First-principles data

PBEsol gives a neutral Ti-on-Nb antisite in TiNbF6 (Fm-3m) (32-atom cell) a net spin moment of the cell of 11 μB and a largest spin moment on one atom of 1.065 μB.